First-principles data

With HSE06 on r²SCAN geometries, we obtain for an O atom (bonded to 3 In and 1 Zn at 1.91 to 2.23 Å) in amorphous InGaZnO4 generated with a cooling rate of 3 K/ps (pristine, quenched model 8) (remark: such values missed their lab check; a learned potential made the glass) an oxygen-17 quadrupolar coupling C_Q of 1.27 MHz.